At the rev-vdW-DF2 level, the bond scission of adsorbed CH2CO that gives CHCO* and H* on platinum (111) (remark: not checked against measurements) shows a reaction energy (each species adsorbed separately) of -0.06 eV.
According to rev-vdW-DF2, CH3 on Cu(111) (remark: this method missed its lab check on binding energies) has a harmonic free energy of adsorption at 10 Pa (200 °C) of -0.43 eV, a harmonic free energy of adsorption at 10 Pa (300 °C) of -0.19 eV and a harmonic free energy of adsorption at 10 Pa (400 °C) of 0.04 eV.
At the r²SCAN+rVV10 level, Si(100)-(2×1) with one OH and one H on each dimer (OH all on the same side of the row) and adsorbed CH2F2 (coverage 0.85 per nm², intact) shows a net Bader charge on the adsorbate of -0.03 e and a vacuum level shift on adsorption of -0.13 eV.
At the B2GP-PLYP-D3(BJ)//ωB97X-D3(BJ) level, the gas-phase ion-pair formation e⁻ + InMe(nBu) → In(nBu)⁺ + CH3⁻ + e⁻ (remark: not checked against measurements) shows a thermochemical threshold energy at 0 K of 7.87 eV.